NbV2O6 (P42/mnm) was studied in DFT (r2SCAN), where its density equals 5.10 g/cm³ and its cohesive energy equals 6.40 eV/atom.

Within DFT (r2SCAN), antiperovskite PdFe3N is found to have a density of 8.41 g/cm³, an energy above competing phases of -31 meV/atom, a cohesive energy of 4.73 eV/atom and a states at Fermi level of 0.66 per eV per atom.

Within DFT (r2SCAN), SrLaO4 (Cm) is found to have a density of 4.85 g/cm³, an energy above competing phases of 90 meV/atom and a cohesive energy of 5.38 eV/atom.

Within hybrid DFT (HSE06), Zn2CdMgS4 (I-42m) is found to have a calculated band gap of 3.22 eV.

CaSeO4 (Pnma) was studied in DFT (r2SCAN), where its shear modulus equals 25 GPa and its Young's modulus equals 62 GPa.

The (10-17) surface of Sc2GeSe (R-3m) was studied in r²SCAN+rVV10, where its surface energy equals 1.11 J/m2.

Ga2MgSe2S2 (R-3m) was studied in r²SCAN+rVV10, where its magnetic moment equals 0.00 μB/atom.

WP (I41md) was studied in DFT (r2SCAN), where its bulk modulus equals 256 GPa.